Calculated properties

Formula	Symmetry	Case	Functional	Result
MgNi4P2(11-20) surface	R-3m	3.8 Å thick layer	DFT-r2SCAN	mean distance to the nearest neighbour 2.242 Å; distance between the film's outermost nuclei 1.904 Å; shortest distance between two atoms 2.161 Å
AlCoF6(10-10) surface	R-3	7.2 Å thick layer	DFT-r2SCAN	mean distance to the nearest neighbour 1.745 Å; distance between the film's outermost nuclei 8.136 Å; shortest distance between two atoms 1.626 Å
NaSO2	P2/c	(001) surface, 5.8 Å film	DFT-PBEsol	mean distance to the nearest neighbour 1.708 Å; distance between the film's outermost nuclei 3.611 Å; shortest distance between two atoms 1.522 Å
LaPd6Te2(1 0 0) surface	I4mm	4.1 Å thick layer	DFT-r2SCAN	mean distance to the nearest neighbour 2.683 Å; distance between the film's outermost nuclei 3.436 Å; shortest distance between two atoms 2.612 Å
Ca2SnTe3(11-20) surface	P-3m1	6.7 Å thick layer	DFT-HSE06	mean distance to the nearest neighbour 3.110 Å; distance between the film's outermost nuclei 4.538 Å; shortest distance between two atoms 3.016 Å
Rh8Pd	I4/mmm	(110) surface, 11.4 Å film	DFT-r2SCAN	mean distance to the nearest neighbour 2.638 Å; distance between the film's outermost nuclei 9.396 Å; shortest distance between two atoms 2.617 Å
ZnIn8	-	(100) film, about 10 Å thick ({110} on the underlying cubic axes), with Hg for the outermost In	DFT-PBEsol	mean distance to the nearest neighbour 3.072 Å; height between the outermost atoms 7.778 Å; distance from a replaced site to the nearest atom of the rest of the film 3.067 Å
N3ScW(0 1 0) surface	P2_1/m	3.5 Å thick layer	DFT-HSE06	mean distance to the nearest neighbour 1.842 Å; distance between the film's outermost nuclei 2.136 Å; shortest distance between two atoms 1.740 Å